Calculated properties

formula	case	functional	remark	result
In-Ga-Zn oxide (amorphous, 3:2:1 metal atomic ratio)	O atom (neighbours Ga at 1.92 Å (which has 3 O), In at 2.13 Å (6 O), In at 2.16 Å (5 O); 3.0 Å from the defect) at an O vacancy (charge 0; the missing O was bonded to 3 In and 1 Ga; nearest metals Ga at 1.4 Å, In at 1.8 Å, In at 2.3 Å, In at 2.9 Å and Ga at 3.7 Å), broadening width 1 eV, energies corrected to reproduce the experimental peak in ZnO	LAK with a full core hole on r2SCAN geometries	such values missed their lab check; a learned potential made the glass; the structure isn't a minimum in HSE06	O K-edge absorption onset at a cross section of 0.25 Mb 531.52 eV; normalized first moment of the O K-edge XAS spectrum over 528–548 eV 538.41 eV; energy of the 1st of 3 peaks in the oxygen K-edge X-ray absorption spectrum 533.3 eV; O K-edge absorption peak energy (2nd of 3 peaks) 536.2 eV; O K-edge XAS peak energy E_peak (3rd of 3) 538.5 eV
amorphous ternary oxide containing gallium and zinc in a mole ratio of 1 to 1	O atom (neighbours Ga at 1.77 Å (which has 4 O), Ga at 1.78 Å (4 O)), defect-free, melt-quenched sample 8, broadened by 1 eV, energy scale aligned to the experimental peak of ZnO	LAK with a full core hole on r2SCAN geometries	such values missed their lab check; a learned potential made the glass	O K-edge absorption onset at a cross section of 0.25 Mb 531.73 eV; normalized first moment of the O K-edge XAS spectrum over 528–548 eV 538.53 eV; energy of the 1st of 4 peaks in the oxygen K-edge X-ray absorption spectrum 534.7 eV; O K-edge absorption peak energy (2nd of 4 peaks) 540.4 eV; O K-edge XAS peak energy E_peak (3rd of 4) 542.7 eV; photon energy of the 4th of 4 absorption maxima at the oxygen K edge 545.5 eV
amorphous ternary oxide containing indium and zinc in a mole ratio of 5 to 1	O atom (of a hydroxyl; neighbours In at 2.17 Å (which has 6 O), In at 2.25 Å (6 O), In at 2.25 Å (5 O); H at 0.987 Å; 0.99 Å from the defect) at interstitial H (charge +1; as a hydroxyl; nearest metals In at 2.6 Å, In at 2.7 Å, In at 2.7 Å, In at 2.8 Å and In at 2.8 Å), broadening width 1 eV, energies corrected to reproduce the experimental peak in ZnO	r2SCAN with half a core hole	such values missed their lab check; a learned potential made the glass	O K-edge absorption onset at a cross section of 0.25 Mb 533.75 eV; normalized first moment of the O K-edge XAS spectrum over 528–548 eV 539.88 eV; energy of the 1st of 2 peaks in the oxygen K-edge X-ray absorption spectrum 535.4 eV; O K-edge absorption peak energy (2nd of 2 peaks) 539.5 eV
melt-quenched amorphous InGaZnO4 (quench rate 3 K/ps)	O atom (neighbours Ga at 1.83 Å (which has 4 O), Zn at 1.97 Å (5 O), In at 2.15 Å (5 O)), defect-free, melt-quenched sample 6, broadened by 1 eV, energy scale aligned to the experimental peak of ZnO	r2SCAN with half a core hole	such values missed their lab check; a learned potential made the glass	O K-edge absorption onset at a cross section of 0.25 Mb 531.95 eV; normalized first moment of the O K-edge XAS spectrum over 528–548 eV 538.86 eV; energy of the 1st of 2 peaks in the oxygen K-edge X-ray absorption spectrum 535.3 eV; O K-edge absorption peak energy (2nd of 2 peaks) 537.7 eV
In-Ga-Zn oxide (amorphous, 1:2:1 metal atomic ratio)	O atom (of a hydroxyl; neighbours Ga at 1.99 Å (which has 5 O), Zn at 2.25 Å (4 O), In at 2.28 Å (6 O); H at 1.003 Å; 1.0 Å from the defect) at interstitial H (charge +1; as a hydroxyl; nearest metals Zn at 2.3 Å, In at 2.4 Å, Ga at 2.6 Å, In at 2.6 Å and Ga at 2.8 Å), broadening width 1 eV, energies corrected to reproduce the experimental peak in ZnO	r2SCAN with a full core hole	such values missed their lab check; a learned potential made the glass	O K-edge absorption onset at a cross section of 0.25 Mb 533.27 eV; normalized first moment of the O K-edge XAS spectrum over 528–548 eV 539.47 eV; energy of the 1st of 3 peaks in the oxygen K-edge X-ray absorption spectrum 537.4 eV; O K-edge absorption peak energy (2nd of 3 peaks) 539.3 eV; O K-edge XAS peak energy E_peak (3rd of 3) 546.9 eV
amorphous In-Ga-Zn oxide (In:Ga:Zn = 10:1:1)	O atom (neighbours Ga at 2.00 Å (which has 5 O), In at 2.09 Å (5 O), In at 2.15 Å (5 O), In at 2.36 Å (6 O)), defect-free, quenched sample 6, 1 eV broadening, energy scale calibrated to ZnO's measured peak	r2SCAN with half a core hole	such values missed their lab check; a learned potential made the glass	O K-edge absorption onset at a cross section of 0.25 Mb 531.32 eV; normalized first moment of the O K-edge XAS spectrum over 528–548 eV 538.69 eV; energy of the 1st of 2 peaks in the oxygen K-edge X-ray absorption spectrum 533.6 eV; O K-edge absorption peak energy (2nd of 2 peaks) 539.7 eV
In-Ga-Zn oxide (amorphous, 2:3:1 metal atomic ratio)	O atom (neighbours Ga at 1.82 Å (which has 4 O), Ga at 1.85 Å (5 O), In at 2.22 Å (6 O)), defect-free, melt-quenched sample 3, broadened by 1 eV, energy scale aligned to the experimental peak of ZnO	r2SCAN with half a core hole	such values missed their lab check; a learned potential made the glass	O K-edge absorption onset at a cross section of 0.25 Mb 532.52 eV; normalized first moment of the O K-edge XAS spectrum over 528–548 eV 539.12 eV; E_peak of the O K-edge absorption (single peak) 537.1 eV